amorphous Ta2O5 surface with an OH density of 4.7 nm⁻², reaction O-[C5H13O2Si]* + Ru(EtCp)2 → O-Ru(EtCp)* + [C5H13O2Si]EtCp (Ru(EtCp)2 = bis(ethylcyclopentadienyl)ruthenium) at a full inhibitor layer of trimethoxy(propyl)silane (bound by Si(nPr)(OMe)3 + H* → SiC5H13O2* + CH4O; 1.6 per nm²), supercell area of 1.27 nm² by r2SCAN+rVV10 (remark: not checked against measurements; a higher saddle may lie on the way; from a constrained structure, not a true saddle; one patch of a glass that a learned potential made; the products lie above the transition state; the slab has a lower form) => transition-state level, with the zero of energy at the separated reactants 3.45 eV